First-principles data

B2GP-PLYP-D3(BJ)//ωB97X-D3(BJ) gives ScCl2⁺ formation from gas-phase ScFCl2 (e⁻ + ScFCl2 → ScCl2⁺ + F + 2e⁻) (remark: not checked against measurements) a reaction threshold energy from thermochemistry at 0 K of 13.89 eV.
ωB97M-V//ωB97X-D3(BJ) gives the Cl-loss channel forming WOCl3(OH2)⁻ in DEA to gaseous WOCl4(OH2) (remark: not checked against measurements; far from the other functionals; a ground state's spin is unsure) a reaction threshold energy from thermochemistry at 0 K of 0.47 eV.
B2GP-PLYP-D3(BJ)//ωB97X-D3(BJ) predicts that the gas-phase dissociative electron attachment e⁻ + RhCl2(OH) → RhCl(OH)⁻ + Cl (remark: not checked against measurements; a ground state's spin is unsure) has a reaction threshold energy from thermochemistry at 0 K of -0.23 eV.
B2GP-PLYP-D3(BJ)//ωB97X-D3(BJ) gives the gas-phase dissociative ionization e⁻ + HfHF2 → HfF2⁺ + H + 2 e⁻ (remark: not checked against measurements) a reaction threshold energy from thermochemistry at 0 K of 10.57 eV.
PBE0-D3(BJ)//ωB97X-D3(BJ) gives the gas-phase dissociative ionization e⁻ + InCl(OH)2 → InCl(OH)⁺ + OH + 2 e⁻ (remark: not checked against measurements) a reaction threshold energy from thermochemistry at 0 K of 11.28 eV.
PBE0-D3(BJ)//ωB97X-D3(BJ) predicts that the gas-phase dissociative electron attachment e⁻ + RuH4 → RuH3 + H⁻ (remark: not checked against measurements) has a reaction threshold energy from thermochemistry at 0 K of 2.20 eV.
CCSD(T)//ωB97X-D3(BJ) gives the gas-phase dissociative ionization e⁻ + GeBrI2 → GeBrI + I⁺ + 2 e⁻ (remark: not checked against measurements) a reaction threshold energy from thermochemistry at 0 K of 11.16 eV.
r2SCAN-D4//ωB97X-D3(BJ) predicts that the gas-phase dissociative electron attachment e⁻ + SnClI2 → SnI2 + Cl⁻ (remark: not checked against measurements) has a reaction threshold energy from thermochemistry at 0 K of -1.30 eV.
r2SCAN-D4//ωB97X-D3(BJ) gives the gas-phase dissociative electron attachment e⁻ + Cu(OH)(Me-amd) → Cu(OH)⁻ + Me-amd (Me-amd: N,N'-dimethylacetamidinato) (remark: not checked against measurements) a reaction threshold energy from thermochemistry at 0 K of 1.79 eV.
B2GP-PLYP-D3(BJ)//ωB97X-D3(BJ) gives gas-phase negative ion formation via e⁻ + LaCl2(SH) → LaCl(SH) + Cl⁻ (remark: not checked against measurements) a reaction threshold energy from thermochemistry at 0 K of 1.75 eV.
ωB97M-V//ωB97X-D3(BJ) predicts that Si(GeH3)F2⁺ formation from gas-phase Si(GeH3)F3 (e⁻ + Si(GeH3)F3 → Si(GeH3)F2⁺ + F + 2e⁻) (remark: not checked against measurements) has a reaction threshold energy from thermochemistry at 0 K of 14.11 eV.
PBE0-D3(BJ)//ωB97X-D3(BJ) gives the gas-phase DEA reaction e⁻ + YS → Y + S⁻ (remark: not checked against measurements; an atom's spin-orbit lowering may be too small) a reaction threshold energy from thermochemistry at 0 K of 3.41 eV.